[LDA] Zr3AlC2 MAX phase, Pb atom occupying a Zr lattice site (6-fold site), site fraction 1/18: average DOS within approximately ±0.4 eV of the Fermi level = 0.364 states/eV per atom